DFT results

Compound & Symmetry & Case & Method & Remark & Result \\
\hline
Sn$_3$TiS$_7$Se & No. 160 & Al-for-Sn substitution (Al$_{Sn}$), on 1 of 6 sublattice sites & MACE-MPA-0 (machine-learned potential) & - & substitution energy -0.9 eV \\
In5GaAs6 & P3m1 & neutral As vacancy (site 3 of 6), 36-atom cell, from the pure elements & HSE06 & doubtful: it includes the strain energy of another functional's geometry & formation energy 3.0 eV \\
SnSi$_3$As$_4$S$_4$ & No. 1 & - & rev-vdW-DF2 & doubtful: the cell and its end members may not have kept one structure & energy of mixing from SiAsS and SnAsS in the P-1 structure 9.917 meV/atom \\
(010) SnSi$_3$C surface & No. 44 & slab thickness = 3.8 Å & PBEsol & doubtful & work function 4.4 eV \\
(001) In$_6$Pt$_4$Ba surface & No. 121 & slab thickness = 14.9 Å & HSE12 & - & density of states within about 0.2 eV of the Fermi level 0.382 states/eV per atom \\
(001) Bi$_2$In$_3$Ca surface & No. 15 & slab thickness = 17.9 Å & PBEsol & doubtful: the cells may differ in a second way, such as a distortion that only some of them made, so their differences needn't come from the stated change & density of states within about 0.2 eV of the Fermi level 0.468 states/eV per atom \\
HgZn3STe3 & Amm2 & (010) surface, 8.5 Å film & HSE06 & - & calculated smallest direct gap 1.061 eV \\
RhTa$_3$Zr$_5$ & No. 44 & - & PET-OMat-S (machine-learned potential) & - & shear modulus (Hill average) 22.00 GPa; Young's modulus (Hill average) 62.05 GPa; highest zone-centre vibration of the computed cell 190.0 cm⁻¹; energy of mixing from Zr8Rh and Ta8Rh in the I4/mmm structure 96.05 meV/atom; Poisson's ratio (Hill average) 0.410; longitudinal speed of sound in a polycrystal 3.777 km/s \\